Simulation summary

Compound & Space group & System & Functional & Density of states within about 0.4 eV of the Fermi level [states/eV per atom] \\
\hline
Zn$_4$PtMg$_5$ & P4/mmm, no. 123 & neutral Pt-on-Zn antisite defect ($\mathrm{Pt_{Zn}}$) (8-fold site), simulation box of 40 atoms & r2SCAN & 0.287 \\